Calculated properties

With evGW0@r2SCAN, we obtain for P replacing S (site 2 of 2) in KHS [Pmc2₁, orthorhombic] (sublattice concentration 1/8) (remark: doubtful) a calculated largest Eg near the Fermi energy of 4.051 eV.
Calculations on the Ru₂CaO₆(11-20) surface [P-31m, trigonal] (film 5.2 angstroms in thickness) with PBEsol yield an ionization energy of 4.67 eV.
Calculations on Ti5Ta2Nb [Fmm2] with HSE06 yield a density of states N(E) averaged over approximately EF ± 0.4 eV of 0.891 states/eV per atom.
With HSE06, we obtain for the (11-20) surface of Cd4ZnS5 [R3m] (4.0 Å film) an average nearest-neighbor distance of 2.400 Å, a film thickness t from the outermost nuclear positions of 2.455 Å and a shortest nearest-neighbor distance of 2.256 Å.
Calculations on ZnCd₄S₄Te [R3m, rhombohedral] with r2SCAN yield an atomic volume of 25.9 Å³/atom.
With r2SCAN+SOC, we obtain for a neutral Ta-on-Mo antisite in Zr2TaMoC4 [P1] (32-atom cell, from the pure elements) (remark: doubtful: it includes the strain energy of another functional's geometry) a defect formation enthalpy ΔHf of -1.80 eV.
Calculations on In substituting for V in scheelite-type YVO4 [I41/a] (1 in 4) with DD-r2SCANH yield a calculated occupied-unoccupied gap of 2.598 eV, a total magnetization of the cell of 2 μB and a largest single-site spin moment (m_max) of 0.650 μB.
With r2SCAN+D3(BJ), we obtain for a neutral vacancy on the Nb sublattice in Nb₂SnBaO₈ [P-1, triclinic] (36-atom simulation cell, with respect to the elemental phases) (remark: doubtful: it includes the strain energy of another functional's geometry) a defect formation enthalpy ΔHf of 13.44 eV.
Calculations on a neutral Al self-interstitial in AlGa₂InSb₄ [P-42m, tetragonal] (32-atom simulation cell, with respect to the elemental phases) with PET-OMAD-S (machine-learned potential) yield a defect formation enthalpy ΔHf of 1.41 eV.
With r2SCAN, we obtain for SnPt₂Y [P6₃/mmc, hexagonal] an atomic volume of 20.2 Å³/atom.
With PBEsol, we obtain for Cs3La3TeS5 [Cm] a calculated energy band gap of 2.09 eV.
With r2SCAN+SOC, we obtain for beta-Ti3Au [Pm-3n] a density of states N(E) averaged over approximately EF ± 0.4 eV of 0.997 states/eV per atom.